Within r2SCAN+rVV10, a BaSrTi<sub>2</sub>O<sub>6</sub>(100) [perovskite (110)]/cubic GaN(110) stack is found to have a work of separation of 1.92 J/m² and a shortest distance across of 1.88 Å. Within r2SCAN+rVV10, a SrTiO<sub>3</sub>(100)/AlNbO<sub>4</sub>(001) stack is found to have a work of separation of 1.76 J/m², a shortest distance across of 1.97 Å and an interface dipole of -0.653 eV. Within r2SCAN+rVV10, a SrTiO<sub>3</sub>(110)/SnO<sub>2</sub>(110) stack is found to have a work of separation of 1.07 J/m², a shortest distance across of 2.03 Å and an interface dipole of -1.05 eV. Mo(110) on YVO4(100) (zircon structure) was studied in r2SCAN+rVV10 (remark: this method failed a lab check: a work of adhesion's change between two substrates), where its work of separation equals 1.46 J/m², its work of adhesion (at most twice the metal's surface energy) equals 1.46 J/m² and its contact angle equals 125 degrees.